Crystal & Space group & System & Theory & Remark & ΔE$_{sub}$ [eV] \\
\hline
TaMoS$_{2}$Te$_{2}$ & P-6m2, hexagonal & antimony substituting for tantalum (Sb$_\text{Ta}$), 1 of 4 replaced & DFT (PBE) & doubtful: it includes the strain energy of another functional's geometry & 1.34 \\
MgScB$_{4}$ & Pmmm, orthorhombic & copper substituting for magnesium (Cu$_\text{Mg}$), 1 of 4 replaced & PET-OMat-S (machine-learned potential) & - & 1.32 \\
B$_{3}$As$_{2}$Sb & Imm2, orthorhombic & germanium substituting for arsenic (Ge$_\text{As}$), 1 of 10 replaced & DFT (PBE) & doubtful: it includes the strain energy of another functional's geometry & 0.80 \\
ordered AlP$_{0.5}$As$_{0.5}$ & R3m, rhombohedral & selenium substituting for arsenic (Se$_\text{As}$), in-plane biaxial strain of +1.5%, (0001) orientation (pseudocubic {111}), 1-in-7 substitution & PBE+D3 & - & 0.35 \\
InGa$_{2}$AsSb$_{2}$ & P3m1, trigonal & selenium substituting for antimony (Se$_\text{Sb}$) (next to 1 Ga and 3 In), 1 of 8 replaced & r2SCAN meta-GGA & - & -0.62 \\
YSc$_{4}$InN$_{6}$ & Cm, monoclinic & hafnium substituting for scandium (Hf$_\text{Sc}$) (site 3 of 4), 1 of 8 replaced & DFT-LDA & doubtful: it includes the strain energy of another functional's geometry & -0.33 \\
wurtzite ZnS & P63mc & As substituting for S, 1 in 18 & SevenNet-l3i5 (machine-learned potential) & - & 1.94 \\
HfNbCN & R3m & Bi substituting for Nb, 1 in 7 & PET-OMat-S (machine-learned potential) & - & 5.81 \\
C15 CaAl2 & Fd-3m & Zn substituting for Al, 1 in 16 & DFT (PBEsol) & doubtful: it includes the strain energy of another functional's geometry & 0.25 \\
skippenite (Bi$_{2}$Se$_{2}$Te) & - & iodine substituting for tellurium (I$_\text{Te}$), 1 of 7 replaced & PBE+D3(BJ) & - & -0.24 \\
Zr$_{2}$Rh$_{2}$BiSb & R3m, rhombohedral & lead substituting for bismuth (Pb$_\text{Bi}$), 1 of 4 replaced & DFT (PBE) & - & 0.85 \\
CoCu & P6$_{3}$/mmc, hexagonal & iron substituting for copper (Fe$_\text{Cu}$), 1 of 18 replaced & PET-OMat-S (machine-learned potential) & - & -0.14 \\
Ga5As4Bi & Cm & P substituting for As (site 2 of 2), 1 in 12 & DFT (PBEsol) & doubtful & -0.08 \\
InScO$_{3}$ & R3c, rhombohedral & cerium substituting for indium (Ce$_\text{In}$), 1 of 8 replaced & PET-OMat-S (machine-learned potential) & - & -4.69 \\
Mg2TiGeO6 & R3 & Ga substituting for Ti, 1 in 4 & DFT (PBEsol) & - & 5.81 \\
Ba$_{3}$TaTi$_{2}$O$_{9}$ & P-3m1, trigonal & nitrogen substituting for oxygen (N$_\text{O}$) (next to 2 Ti), 1 of 18 replaced & r2SCAN meta-GGA & doubtful: it includes the strain energy of another functional's geometry & 3.21 \\